Relaxed structures from a DFT study of In on Hf's site near the interface of amorphous HfO2 on amorphous In3GaZn2O8

They can include metastable forms and reference structures, such as a clean host or a free molecule. Learned potentials proposed many of the starting structures, and made any amorphous part.

A periodic cell (Ga10Hf39In31O160Zn20, net moment 1 μB), relaxed in r2SCAN:
260
Lattice="11 0 0 0 11 0 0 0 26.6804" pbc="T T T"
O 4.35 5.729 0.312
In 1.726 9.241 0.256
O 5.072 10.994 0.493
Ga 0.835 4.073 0.734
O 3.477 8.25 0.709
In 9.617 1.825 0.94
O 10.505 5.382 0.895
Zn 5.073 1.859 1.073
O 0.401 7.773 1.11
O 7.006 5.281 1.409
Zn 6.898 7.368 1.411
O 7.415 9.653 1.468
O 8.846 7.327 1.553
In 9.61 9.375 1.779
O 0.582 2.601 1.901
In 4.866 9.496 1.945
O 0.698 10.202 1.888
In 1.877 0.945 1.985
O 1.94 5.044 1.968
In 3.658 6.494 2.095
Zn 7.222 0.401 2.298
In 8.882 5.254 2.329
O 3.573 2.147 2.407
Ga 0.731 6.447 2.396
O 9.235 0.395 2.465
O 6.432 2.26 2.494
Zn 5.929 4.105 2.45
O 9.143 3.188 2.743
O 5.385 7.597 2.746
O 3.128 10.398 2.917
Zn 3.029 3.788 3.284
O 2.115 7.334 3.277
O 4.6 5.01 3.452
O 5.779 10.693 3.536
O 10.501 5.917 3.652
In 1.532 9.241 3.692
Zn 4.24 0.844 3.825
O 10.257 9.072 3.87
Zn 7.755 2.438 3.958
In 10.996 3.365 3.974
O 0.697 1.253 4.241
O 7.878 5.612 4.221
In 9.944 0.111 4.503
In 5.762 6.572 4.657
In 9.235 7.364 4.67
O 1.855 3.941 4.774
O 8.002 0.683 4.923
O 7.28 8.088 4.862
In 6.637 9.935 5.321
O 3.498 1.334 5.48
O 9.772 3.626 5.615
O 7.032 3.096 5.66
O 3.828 6.907 5.658
O 1.848 9.307 5.745
Ga 8.073 4.647 5.843
In 1.539 1.132 6.217
In 2.605 5.254 6.214
O 4.744 9.703 6.325
O 6.311 5.513 6.364
O 10.655 0.026 6.501
O 9.9 7.94 6.543
Ga 3.35 8.465 6.512
Ga 4.261 0.409 6.899
In 7.627 1.432 6.935
Zn 5.494 3.592 6.879
Zn 0.327 9.162 6.976
O 7.463 10.358 7.2
O 5.57 1.571 7.408
O 8.832 5.318 7.41
O 3.821 4.24 7.506
O 1.001 5.52 7.455
In 10.564 3.961 7.646
O 2.733 0.287 7.889
O 0.849 2.245 7.895
Ga 9.15 7.049 7.928
O 9.068 2.314 8.071
Zn 6.353 6.066 8.179
O 2.824 8.088 8.242
In 10.3 0.568 8.545
O 7.543 7.546 8.741
O 6.337 4.088 8.802
O 0.492 9.755 8.852
Zn 1.468 6.708 8.961
In 7.035 9.656 9.088
Zn 2.14 1.935 9.323
O 10.421 7.019 9.273
Zn 5.433 1.304 9.416
In 2.636 9.78 9.518
In 4.316 4.464 9.567
O 5.002 10.373 9.579
O 7.295 1.225 9.745
O 9.049 10.028 9.72
In 8.005 3.341 9.777
O 10.014 4.229 9.765
O 5.266 6.444 9.83
O 3.997 2.434 9.862
O 2.647 5.648 10.222
Ga 10.508 8.792 10.251
O 10.428 1.201 10.495
O 2.317 0.451 10.713
O 1.355 8.027 10.714
Ga 9.787 5.894 10.754
In 6.998 7.054 11.02
O 1.672 2.959 11.144
In 3.733 7.202 11.124
O 7.996 5.245 11.183
O 6.681 9.098 11.179
In 8.549 0.55 11.269
O 9.165 7.643 11.323
In 10.625 3.027 11.559
O 3.571 9.175 11.582
Ga 5.176 10.126 11.556
Zn 0.765 0.359 11.805
O 8.518 2.695 11.815
In 3.56 1.913 11.901
O 10.778 9.689 12.046
O 4.084 4.072 12.06
In 2.043 4.782 12.096
O 10.889 5.212 12.103
O 5.447 0.895 12.229
O 5.381 6.765 12.543
In 1.285 8.324 12.81
Zn 8.077 4.227 12.944
O 10.842 1.485 13.117
In 9.112 8.759 13.112
O 8.109 10.7 13.083
O 2.593 6.606 13.167
Ga 4.988 5.097 13.256
O 2.642 0.977 13.551
O 5.236 9.855 13.675
O 6.409 4.127 13.839
O 1.309 3.879 13.918
O 10.679 7.603 13.968
Zn 5.85 8.034 14.008
O 7.691 7.651 14.059
Hf 6.357 0.455 14.202
In 0.015 5.579 14.29
Zn 3.398 10.338 14.302
O 9.113 4.718 14.535
Zn 9.77 0.691 14.615
Hf 1.205 2.012 14.645
O 2.241 8.768 14.679
O 4.274 5.292 14.98
O 5.211 1.961 15.113
Hf 3.104 6.977 15.341
O 8.059 0.585 15.387
O 0.467 10.929 15.352
Zn 8.263 6.643 15.543
O 10.437 2.411 15.601
O 4.855 7.985 15.686
Hf 5.789 3.943 15.804
O 1.425 5.966 15.887
O 2.453 2.338 16.221
O 5.865 10.784 16.163
O 3.134 10.706 16.262
Hf 9.322 3.831 16.405
O 6.803 5.555 16.428
O 7.477 2.911 16.454
Hf 1.363 9.743 16.631
O 9.793 5.986 16.652
Hf 4.314 1.213 16.829
O 7.599 8.022 17.021
Hf 5.778 8.995 17.177
Hf 7.778 0.974 17.321
O 2.533 7.851 17.325
O 4.562 3.466 17.355
O 10.825 8.348 17.369
O 0.172 4.089 17.585
O 9.464 10.733 17.642
Hf 0.64 6.463 17.71
Hf 2.074 3.337 17.888
O 9.25 2.143 18.239
O 8.667 4.744 18.185
O 5.925 1.315 18.285
Hf 6.981 6.158 18.34
Hf 9.035 8.838 18.286
O 1.297 10.695 18.447
O 5.305 7.431 18.454
O 4.474 9.937 18.532
O 7.218 10.078 18.524
O 3.365 1.875 18.668
O 2.19 5.196 18.742
O 0.918 2.16 19.123
Hf 10.501 0.571 19.208
O 6.051 4.796 19.305
Hf 3.55 8.175 19.331
Hf 5.23 3.004 19.429
Hf 10.15 3.673 19.448
O 10.685 5.84 19.529
O 8.362 7.22 19.465
O 1.442 7.71 19.72
O 10.01 9.514 19.963
Hf 5.918 10.726 20.047
Hf 2.508 0.669 20.075
O 6.817 2.421 20.491
O 4.516 1.057 20.721
O 9.849 1.94 20.695
O 8.715 4.474 20.667
Hf 1.535 5.781 20.654
O 3.614 6.623 20.658
O 2.711 9.689 20.707
O 5.109 9.08 20.926
O 0.646 0.177 20.993
O 4.273 3.713 21.11
O 0.508 3.983 21.062
Hf 9.285 6.329 21.116
Hf 0.682 9.075 21.182
O 7.35 10.687 21.399
O 2.301 1.918 21.71
O 0.086 6.972 21.879
Hf 7.504 3.473 21.969
Hf 0.323 2.118 22.091
O 8.032 7.604 22.076
Hf 4.399 5.505 22.203
O 6.414 5.196 22.35
O 2.267 5.638 22.541
Hf 4.15 2.154 22.636
Hf 3.908 9.13 22.572
Hf 8.203 9.518 22.657
O 1.957 8.56 22.802
O 10.22 9.399 22.782
O 8.854 5.333 23.041
O 4.178 0.033 23.1
O 6.193 2.359 23.231
O 8.907 2.594 23.256
O 4.808 7.362 23.264
O 4.044 4.057 23.607
O 0.612 0.658 23.721
O 0.441 3.237 23.813
Hf 7.261 6.575 23.783
Hf 1.351 6.871 23.824
O 8.617 10.907 24.244
O 7.271 8.634 24.257
O 3.219 1.842 24.549
Hf 9.727 4.197 24.528
Hf 7.527 1.693 24.655
Hf 10.506 10.238 24.686
O 3.749 9.191 24.843
O 6.132 0.179 24.898
O 10.933 5.897 24.889
O 5.763 5.781 24.981
O 2.803 6.302 25.048
Hf 4.125 0.115 25.244
O 0.584 8.494 25.23
Hf 1.177 1.884 25.269
O 8.045 3.498 25.467
O 8.416 6.241 25.458
Hf 3.862 4.301 25.582
Hf 4.492 7.373 25.577
Hf 7.277 9.889 26.071
O 10.841 0.556 26.193
O 10.598 3.113 26.189
O 9.285 9.138 26.205
O 5.293 3.131 26.338
O 2.17 3.502 26.273
Zn 6.757 4.665 26.289
Hf 10.028 7.1 26.342
O 2.385 0.303 26.494
O 7.929 0.955 26.617
O 6.044 8.28 26.552

A periodic cell (Ga10Hf39In31O160Zn20, charge -1), relaxed in r2SCAN:
260
Lattice="11 0 0 0 11 0 0 0 26.6804" pbc="T T T"
O 4.369 5.751 0.347
In 1.72 9.255 0.265
O 5.052 0.037 0.5
O 3.468 8.264 0.717
Ga 0.837 4.097 0.752
O 10.5 5.402 0.93
In 9.626 1.856 0.974
Zn 5.059 1.894 1.084
O 0.401 7.799 1.135
O 7.021 5.317 1.43
Zn 6.9 7.4 1.425
O 7.402 9.677 1.468
O 8.846 7.353 1.574
In 9.577 9.405 1.801
In 1.869 0.981 1.935
O 0.568 2.628 1.918
In 4.856 9.514 1.923
O 0.655 10.251 1.862
O 1.944 5.074 1.972
In 3.651 6.518 2.123
Zn 7.21 0.463 2.24
O 3.548 2.196 2.384
Zn 5.913 4.139 2.425
In 8.882 5.281 2.376
Ga 0.73 6.464 2.412
O 9.208 0.424 2.483
O 6.423 2.306 2.507
O 5.38 7.624 2.742
O 9.132 3.215 2.803
O 3.098 10.428 2.858
Zn 3.022 3.811 3.32
O 2.103 7.377 3.282
O 4.605 5.027 3.457
O 5.753 10.75 3.47
In 1.477 9.287 3.632
O 10.507 5.947 3.675
Zn 4.202 0.868 3.78
O 10.221 9.105 3.882
Zn 7.707 2.475 4.01
In 10.969 3.416 4.029
O 0.602 1.317 4.281
O 7.909 5.618 4.284
In 9.883 0.135 4.539
In 5.792 6.586 4.646
In 9.241 7.385 4.713
O 1.832 4.025 4.776
O 7.29 8.129 4.764
O 7.957 0.737 4.953
In 6.609 9.965 5.226
O 3.4 1.385 5.391
O 3.829 6.928 5.567
O 7.065 3.121 5.745
O 9.818 3.745 5.712
O 1.79 9.41 5.656
Ga 8.103 4.671 5.94
In 1.465 1.128 6.218
In 2.573 5.336 6.231
O 4.689 9.741 6.183
Ga 3.298 8.504 6.348
O 6.348 5.58 6.375
O 10.598 0.005 6.531
O 9.935 7.852 6.598
Ga 4.183 0.431 6.767
Zn 5.472 3.627 6.84
In 7.547 1.39 7.049
Zn 0.354 9.123 7.002
O 7.395 10.299 7.101
O 5.464 1.58 7.329
O 3.811 4.287 7.458
O 1.002 5.56 7.521
O 8.796 5.262 7.613
In 10.62 3.999 7.747
O 2.688 0.303 7.804
O 0.807 2.232 7.936
Ga 9.197 7.018 8.045
O 2.644 8.132 7.999
O 9.028 2.349 8.123
Zn 6.307 6.147 8.174
In 10.273 0.576 8.56
O 6.267 4.089 8.737
O 7.549 7.591 8.716
O 0.429 9.759 8.876
Zn 1.504 6.756 9.045
In 6.915 9.674 8.997
Zn 5.267 1.271 9.332
O 7.108 0.886 9.441
Zn 2.049 1.986 9.411
O 10.466 7.103 9.398
In 2.582 9.802 9.381
In 4.317 4.498 9.53
In 8.06 3.592 9.621
O 8.959 10.01 9.637
O 4.768 10.282 9.58
O 5.241 6.565 9.782
O 3.934 2.465 9.862
O 10.156 4.293 9.92
O 2.727 5.638 10.211
Ga 10.304 8.832 10.204
O 10.33 1.125 10.534
O 1.905 8.155 10.6
O 2.315 0.43 10.703
O 7.893 5.297 10.94
In 6.997 7.143 10.971
In 8.314 0.523 11.118
Ga 9.845 5.861 11.092
O 6.634 9.201 11.116
O 1.573 2.949 11.191
In 3.775 7.309 11.17
O 9.055 7.641 11.41
O 8.234 2.598 11.505
Ga 5.111 10.18 11.511
In 10.487 2.922 11.646
Zn 0.729 0.271 11.749
In 3.544 1.913 11.914
O 10.857 9.528 11.904
In 2.058 4.798 12.047
O 0.482 6.197 11.993
O 4.09 4.036 12.099
O 5.459 0.891 12.206
O 3.708 9.207 12.159
O 5.446 6.737 12.507
Zn 7.856 4.159 12.644
O 9.715 4.592 12.732
In 1.271 8.124 12.731
O 8.161 10.768 13.029
O 10.88 1.387 13.115
O 2.812 6.615 13.241
In 9.136 8.82 13.172
Ga 4.963 5.114 13.27
O 2.661 0.997 13.572
O 1.294 3.944 13.866
O 6.474 4.217 13.865
Zn 5.761 8.068 13.929
O 5.364 9.934 13.926
O 7.619 7.775 14.049
O 10.67 7.757 14.113
Zn 3.378 10.223 14.079
Hf 6.427 0.482 14.231
In 10.94 5.634 14.178
Zn 9.8 0.698 14.613
Hf 1.232 2.075 14.604
O 2.205 8.733 14.744
O 4.271 5.208 15.009
O 5.184 1.938 15.111
Hf 3.107 6.933 15.317
O 0.5 0.013 15.421
O 8.136 0.417 15.418
O 10.398 2.498 15.459
O 9.386 5.375 15.517
Zn 7.988 6.666 15.491
O 4.87 7.924 15.698
Hf 5.758 3.893 15.805
O 1.392 6.022 15.934
O 2.433 2.355 16.225
O 3.171 10.686 16.238
O 5.963 10.848 16.312
O 7.45 2.787 16.41
O 6.707 5.501 16.508
Hf 9.278 3.707 16.557
Hf 1.424 9.762 16.562
Hf 4.338 1.172 16.852
O 7.64 7.938 17.048
Hf 5.804 8.933 17.177
Hf 7.758 0.856 17.327
O 4.603 3.416 17.391
O 2.591 7.81 17.424
O 10.786 8.177 17.391
O 0.161 4.149 17.604
O 9.477 10.666 17.682
Hf 0.907 6.543 17.831
Hf 2.046 3.315 17.901
O 9.294 2.094 18.212
O 8.669 4.72 18.237
Hf 9.056 8.773 18.33
O 5.944 1.292 18.377
Hf 7.057 6.025 18.41
O 5.358 7.438 18.503
O 4.497 9.925 18.539
O 1.304 10.667 18.458
O 7.235 10.011 18.56
O 3.356 1.853 18.676
O 2.267 5.138 18.826
O 0.907 2.154 19.126
Hf 10.517 0.554 19.202
O 5.982 4.806 19.418
Hf 3.641 8.17 19.392
Hf 5.217 2.992 19.465
Hf 10.101 3.701 19.462
O 8.37 7.2 19.525
O 10.737 5.866 19.57
O 1.505 7.682 19.761
O 10.043 9.457 19.997
Hf 5.927 10.726 20.043
Hf 2.509 0.656 20.085
O 6.823 2.436 20.529
O 4.518 1.056 20.743
O 9.842 1.939 20.694
Hf 1.558 5.744 20.723
O 3.639 6.615 20.728
O 2.725 9.695 20.747
O 8.747 4.502 20.759
O 5.112 9.074 20.946
O 0.643 0.174 21.005
O 0.509 3.975 21.086
O 4.263 3.701 21.168
Hf 9.322 6.355 21.156
Hf 0.707 9.071 21.205
O 7.359 10.692 21.403
O 2.297 1.909 21.724
O 0.124 6.979 21.933
Hf 7.494 3.484 21.996
Hf 0.314 2.114 22.088
O 8.048 7.625 22.108
Hf 4.421 5.498 22.247
O 6.43 5.212 22.396
O 2.279 5.628 22.607
Hf 3.917 9.136 22.6
Hf 4.144 2.155 22.656
Hf 8.216 9.54 22.668
O 1.972 8.568 22.843
O 10.232 9.415 22.805
O 4.196 0.036 23.12
O 8.877 5.388 23.104
O 6.191 2.369 23.265
O 8.906 2.611 23.276
O 4.819 7.376 23.305
O 0.611 0.668 23.731
O 4.055 4.056 23.654
O 0.44 3.244 23.819
Hf 7.271 6.603 23.811
Hf 1.353 6.884 23.86
O 7.275 8.665 24.271
O 8.618 10.93 24.264
Hf 9.74 4.207 24.54
O 3.208 1.841 24.56
Hf 7.527 1.718 24.681
Hf 10.507 10.258 24.704
O 6.136 0.2 24.92
O 10.935 5.91 24.932
O 3.747 9.206 24.867
O 5.766 5.799 25.007
O 2.804 6.314 25.094
O 0.582 8.511 25.25
Hf 4.125 0.128 25.257
Hf 1.173 1.907 25.27
O 8.055 3.525 25.485
O 8.396 6.292 25.509
Hf 3.869 4.326 25.619
Hf 4.494 7.388 25.596
Hf 7.285 9.906 26.073
O 10.831 0.594 26.198
O 10.603 3.144 26.207
O 9.289 9.163 26.223
O 2.177 3.508 26.297
Zn 6.781 4.705 26.306
O 5.311 3.16 26.355
Hf 10.023 7.119 26.375
O 2.371 0.312 26.493
O 6.037 8.313 26.563
O 7.926 0.984 26.65

A periodic cell (Ga10Hf39In31O160Zn20, charge +1), relaxed in HSE06:
260
Lattice="11 0 0 0 11 0 0 0 26.6804" pbc="T T T"
O 4.362 5.769 0.319
In 1.731 9.233 0.272
O 5.077 0.001 0.506
Ga 0.829 4.067 0.749
O 3.493 8.277 0.708
In 9.632 1.814 0.947
O 10.506 5.381 0.9
Zn 5.089 1.858 1.104
O 0.416 7.767 1.1
O 7.045 5.284 1.405
Zn 6.901 7.368 1.417
O 8.856 7.343 1.529
O 7.442 9.68 1.468
In 9.616 9.387 1.785
In 1.904 0.933 1.946
O 0.606 2.577 1.899
O 0.706 10.198 1.893
O 1.944 5.058 1.956
In 4.863 9.51 1.958
In 3.669 6.515 2.098
In 8.905 5.265 2.345
Zn 7.23 0.39 2.363
O 3.574 2.137 2.43
Zn 5.949 4.119 2.437
Ga 0.743 6.454 2.397
O 9.25 0.404 2.473
O 6.463 2.27 2.503
O 9.186 3.204 2.755
O 5.388 7.615 2.751
O 3.119 10.397 2.915
Zn 3.035 3.808 3.264
O 2.127 7.357 3.252
O 4.614 5.029 3.431
O 10.492 5.98 3.643
O 5.764 10.684 3.564
In 1.533 9.244 3.695
Zn 4.21 0.833 3.851
O 10.252 9.088 3.872
Zn 7.787 2.453 3.962
In 0.013 3.329 3.995
O 7.892 5.624 4.226
O 0.675 1.258 4.294
In 9.943 0.107 4.515
O 1.854 3.981 4.745
In 5.757 6.574 4.661
In 9.229 7.384 4.672
O 8.005 0.671 4.919
O 7.271 8.089 4.873
In 6.626 9.924 5.342
O 3.472 1.297 5.516
O 9.788 3.64 5.618
O 7.054 3.1 5.663
O 3.817 6.894 5.672
O 1.843 9.294 5.743
Ga 8.086 4.655 5.839
In 1.528 1.082 6.25
In 2.596 5.239 6.22
O 4.739 9.692 6.344
O 6.32 5.516 6.353
O 10.644 0.003 6.519
O 9.901 7.91 6.548
Ga 3.343 8.455 6.518
Ga 4.264 0.394 6.926
In 7.627 1.434 6.915
Zn 5.513 3.598 6.881
Zn 0.316 9.149 6.98
O 7.445 10.372 7.212
O 5.577 1.569 7.403
O 8.833 5.3 7.42
O 3.838 4.255 7.5
O 1.01 5.468 7.48
In 10.554 3.931 7.648
O 2.74 0.26 7.921
O 0.841 2.217 7.903
Ga 9.165 7.02 7.935
O 9.058 2.287 8.068
Zn 6.366 6.057 8.173
O 2.803 8.088 8.248
In 10.276 0.558 8.551
O 7.557 7.531 8.744
O 6.345 4.098 8.822
O 0.462 9.744 8.871
Zn 1.47 6.681 8.967
In 7.053 9.618 9.087
Zn 2.155 1.916 9.322
O 10.427 7.006 9.288
Zn 5.458 1.319 9.408
In 4.32 4.462 9.545
In 2.598 9.757 9.53
O 5.084 10.386 9.579
O 9.025 10.044 9.741
O 7.301 1.319 9.832
In 8.004 3.353 9.807
O 9.989 4.218 9.77
O 5.261 6.439 9.83
O 4.007 2.443 9.873
O 2.665 5.63 10.247
Ga 10.488 8.783 10.259
O 10.41 1.196 10.494
O 2.328 0.433 10.719
O 1.368 8.025 10.735
Ga 9.778 5.883 10.76
In 6.972 7.03 11.021
O 1.674 2.944 11.148
In 3.727 7.197 11.11
O 7.993 5.252 11.225
O 6.697 9.065 11.203
In 8.546 0.571 11.29
O 9.16 7.63 11.313
In 10.638 3.012 11.542
O 3.611 9.164 11.535
Ga 5.203 10.123 11.531
Zn 0.751 0.333 11.771
In 3.569 1.895 11.892
O 8.561 2.725 11.887
O 10.763 9.665 12.047
O 4.079 4.035 12.118
In 2.061 4.749 12.1
O 10.892 5.187 12.094
O 5.453 0.884 12.24
O 5.33 6.742 12.546
In 1.239 8.292 12.818
Zn 8.09 4.248 13.002
O 10.877 1.465 13.099
In 9.074 8.732 13.09
O 8.146 10.707 13.108
O 2.521 6.574 13.209
Ga 4.965 5.088 13.291
O 2.676 0.979 13.555
O 5.234 9.867 13.685
O 1.31 3.871 13.929
O 6.428 4.206 13.916
O 10.632 7.582 13.958
Zn 5.803 8.038 13.984
O 7.649 7.665 14.06
Hf 6.347 0.468 14.202
In 0.052 5.574 14.232
Zn 3.39 10.315 14.293
Zn 9.751 0.658 14.557
Hf 1.223 1.98 14.617
O 9.129 4.847 14.674
O 2.208 8.761 14.669
O 4.228 5.282 15.009
O 5.22 1.974 15.148
O 8.04 0.654 15.388
Hf 3.051 6.969 15.352
O 0.456 10.935 15.357
O 10.42 2.396 15.523
Zn 8.096 6.564 15.515
O 4.804 7.982 15.68
Hf 5.748 3.952 15.854
O 1.302 6.031 15.917
O 2.434 2.304 16.229
O 5.867 10.796 16.168
O 3.134 10.681 16.258
Hf 9.362 3.726 16.425
O 7.468 2.959 16.507
O 6.705 5.582 16.506
Hf 1.351 9.753 16.63
Hf 4.289 1.202 16.841
O 7.561 8.034 17.023
O 9.538 5.926 17.105
Hf 5.739 9.011 17.156
Hf 7.75 0.987 17.322
O 2.503 7.842 17.329
O 4.489 3.48 17.38
O 10.796 8.337 17.357
O 0.189 4.086 17.565
O 9.425 10.764 17.672
Hf 0.729 6.533 17.811
Hf 2.108 3.34 17.882
O 8.839 5.052 18.032
O 9.265 2.218 18.195
O 5.907 1.328 18.285
Hf 9.007 8.847 18.29
Hf 6.911 6.228 18.393
O 1.275 10.717 18.439
O 5.284 7.465 18.476
O 4.46 9.952 18.527
O 7.188 10.084 18.517
O 3.36 1.863 18.676
O 2.199 5.197 18.767
O 0.933 2.185 19.132
Hf 10.505 0.587 19.206
O 6.072 4.776 19.286
Hf 3.567 8.206 19.405
Hf 5.225 3.001 19.458
Hf 10.227 3.694 19.461
O 8.345 7.258 19.492
O 10.729 5.847 19.561
O 1.463 7.706 19.716
O 10.026 9.521 19.944
Hf 5.897 10.725 20.043
Hf 2.494 0.694 20.1
O 6.818 2.416 20.492
O 8.689 4.493 20.546
O 4.507 1.065 20.727
O 9.859 1.971 20.673
Hf 1.561 5.785 20.703
O 3.615 6.623 20.692
O 2.681 9.714 20.722
O 5.054 9.072 20.904
O 0.625 0.195 20.993
O 4.28 3.721 21.134
O 0.513 3.989 21.084
Hf 9.297 6.319 21.113
Hf 0.667 9.088 21.197
O 7.317 10.632 21.398
O 2.295 1.923 21.735
Hf 7.542 3.484 21.949
O 0.105 6.977 21.878
Hf 0.308 2.114 22.118
O 8.068 7.59 22.098
O 6.43 5.199 22.348
Hf 4.413 5.506 22.251
O 2.279 5.636 22.577
Hf 3.901 9.139 22.604
Hf 4.162 2.159 22.657
Hf 8.206 9.508 22.67
O 1.96 8.565 22.805
O 10.229 9.403 22.78
O 8.87 5.285 22.98
O 4.194 0.041 23.11
O 6.223 2.368 23.206
O 8.939 2.588 23.233
O 4.814 7.375 23.263
O 4.068 4.053 23.639
O 0.607 0.667 23.723
O 0.447 3.24 23.826
Hf 7.284 6.562 23.783
Hf 1.365 6.883 23.85
O 8.629 10.895 24.231
O 7.286 8.62 24.262
Hf 9.731 4.213 24.539
Hf 7.553 1.687 24.629
O 3.225 1.834 24.562
Hf 10.517 10.24 24.697
O 3.768 9.199 24.834
O 6.146 0.194 24.909
O 10.951 5.902 24.894
O 5.779 5.804 24.986
O 2.826 6.319 25.059
O 0.602 8.504 25.237
Hf 4.139 0.119 25.259
Hf 1.182 1.895 25.27
O 8.029 3.504 25.417
O 8.466 6.196 25.41
Hf 3.851 4.334 25.61
Hf 4.519 7.395 25.591
Hf 7.299 9.908 26.082
O 10.86 0.558 26.189
O 10.586 3.112 26.196
O 9.302 9.141 26.202
O 2.16 3.512 26.274
Zn 6.758 4.652 26.292
O 5.263 3.181 26.406
Hf 10.035 7.103 26.357
O 2.394 0.289 26.501
O 7.971 0.968 26.584
O 6.064 8.301 26.561
